Simulation summary

At the r²SCAN level, Na2HgBr3Cl (Cm) (remark: without LO-TO splitting) shows a highest Γ-point phonon frequency of 260 1/cm.
At the MACE-MPA-0 (machine-learned potential) level, BaSrYAsO6 (F-43m) (remark: without LO-TO splitting) shows a highest Γ-point phonon frequency of 713 1/cm.
According to r2SCAN+SOC, BaAg3Si (barium silver silicide) (R3m) has a V/N of 24 Å^3/atom.
According to HISS, MoNb2Si2 (P4/mbm) has a DOS within ~0.2 eV of E_F of 0.394 states/eV per atom.
According to PET-OMat-S (machine-learned potential), intermetallic NbW2Pd3 (P4/mmm) has a bulk elastic modulus of 213 GPa.
According to PBEsol+U, Mg2HgZnTe2S2 (Fmm2) has a V/N of 27 Å^3/atom.
At the MACE-MPA-0 (machine-learned potential) level, intermetallic MnCuAl (P4/nmm) shows a V/N of 12 Å^3/atom.
At the vdW-DF-cx level, intermetallic HfSc3Pd2Au6 (I4mm) shows a DOS within ~0.4 eV of E_F of 0.400 states/eV per atom.